trigonal InLuO8W2 (P-3m1, #164) by GGA-PBEsol -> K_0 35 GPa
BaSrInRh3O8 (R3m) by SevenNet-l3i5 (machine-learned potential) -> K_0 97 GPa